DFT results

Formula & Symmetry & Case & Theory & Result \\
\hline
(110)-oriented orthorhombic NiFe$_3$B$_2$ surface & Fmm2 & thickness t = 3.6 Å & DFT-LDA & net magnetic moment 1.1 μB/atom \\
trigonal Hf$_3$Se$_5$S & P31m & nanosheet, 2 layers thick & r2SCAN+D3(BJ) & electron affinity 5.0 eV \\